Simulation summary

At the HSE06 + one-dimensional multiphonon theory level, the (Sn_Hf–Hᵢ) defect complex in m-hafnium oxide (net spin 1 μB at charge 0 and 0 μB at charge -1, in a metastable form at charge -1) (remark: one charge is never the lowest (negative U); such values missed their lab check badly, and real capture can be far faster) shows a direct MPE electron capture cross section at 300 K (initial charge 0) of 3e-15 cm², a direct MPE electron capture cross section at 150 K (initial charge 0) of 3.1e-15 cm², a direct MPE electron capture cross section at 450 K (initial charge 0) of 3.3e-15 cm², an electron capture coefficient Cn at 300 K by direct multiphonon capture, initial charge state 0 of 2.8e-08 cm³/s and an activation energy of the electron capture cross-section near 300 K, charge state 0 of 0.00 eV.

At the HSE06 + one-dimensional multiphonon theory level, the point defect Ti_Zr in monoclinic zirconia (space group P2₁/c) (net spin 0 μB at charge 0 and 1 μB at charge -1) (remark: near or past the s-wave limit, so it only shows fast capture; depends on where the coupling is taken; such values missed their lab check badly, and real capture can be far faster) shows a direct MPE electron capture cross section at 300 K (initial charge 0) of 1.7e-14 cm², a direct MPE electron capture cross section at 150 K (initial charge 0) of 2e-14 cm², a direct MPE electron capture cross section at 450 K (initial charge 0) of 1.7e-14 cm², an electron capture coefficient Cn at 300 K by direct multiphonon capture, initial charge state 0 of 1.1e-07 cm³/s and an activation energy of the electron capture cross-section near 300 K, charge state 0 of 0.00 eV.

According to HISS + one-dimensional multiphonon theory with HSE06 coupling, the point defect Al_Ge in rutile germanium dioxide (net spin 1 μB at charge 0 and 0 μB at charge -1) (remark: from an extrapolated curve; near or past the s-wave limit, so it only shows fast capture; such values missed their lab check badly, and real capture can be far faster) has a hole trapping cross-section at 300 K, direct multiphonon mechanism, trap charge -1 before capture of 4.7e-13 cm².

At the HSE06 + one-dimensional multiphonon theory level, the (Fe_Ga–V_N) defect complex in wurtzite gallium nitride (net spin 4 μB at charge +2 and 5 μB at charge +1) (remark: from an extrapolated curve; other routes probably dominate; such values missed their lab check badly, and real capture can be far faster) shows a direct MPE electron capture cross section at 300 K (initial charge +2) of 2.7e-18 cm², a direct MPE electron capture cross section at 150 K (initial charge +2) of 9.2e-20 cm², a direct MPE electron capture cross section at 450 K (initial charge +2) of 3.3e-17 cm², an electron capture coefficient Cn at 300 K by direct multiphonon capture, initial charge state +2 of 7.1e-11 cm³/s and an activation energy of the electron capture cross-section near 300 K, charge state +2 of 0.15 eV.

According to DD-r2SCAN + one-dimensional multiphonon theory with HSE06 coupling, the point defect Ag_Sn in rutile tin dioxide (space group P4₂/mnm) (net spin 0 μB at charge +1 and 1 μB at charge 0) (remark: a lower electronic state was found; other routes probably dominate; such values missed their lab check badly, and real capture can be far faster) has a hole trapping cross-section at 300 K, direct multiphonon mechanism, trap charge 0 before capture of 2.6e-19 cm².

At the HISS + one-dimensional multiphonon theory with HSE06 coupling level, the point defect Al_Ti in tetragonal strontium titanate (net spin 1 μB at charge 0 and 0 μB at charge -1) (remark: one charge is never the lowest (negative U); depends on the cell's size; may include a distortion of the host itself; from an extrapolated curve; other routes probably dominate; such values missed their lab check badly, and real capture can be far faster) shows a hole trapping cross-section at 300 K, direct multiphonon mechanism, trap charge -1 before capture of 6.3e-15 cm².

At the r2SCAN + one-dimensional multiphonon theory with HSE06 coupling level, N on O's site next to interstitial F in alpha-quartz SiO2 (space group P3221) (net spin 1 μB at charge +1 and 0 μB at charge 0) (remark: from an extrapolated curve; such values missed their lab check badly, and real capture can be far faster) shows a hole trapping cross-section at 300 K, direct multiphonon mechanism, trap charge 0 before capture of 6.7e-16 cm².

At the HSE06 + one-dimensional multiphonon theory level, the (Al_Si–Cᵢ) defect complex in diamond cubic silicon (space group Fd3̄m) (net spin 1 μB at charge 0 and 0 μB at charge -1, in a metastable form at charge 0) (remark: other routes probably dominate; such values missed their lab check badly, and real capture can be far faster) shows a direct MPE electron capture cross section at 300 K (initial charge 0) of 2.5e-18 cm², a direct MPE electron capture cross section at 150 K (initial charge 0) of 4e-19 cm², a direct MPE electron capture cross section at 450 K (initial charge 0) of 1.1e-17 cm², an electron capture coefficient Cn at 300 K by direct multiphonon capture, initial charge state 0 of 5.3e-11 cm³/s and an activation energy of the electron capture cross-section near 300 K, charge state 0 of 0.09 eV.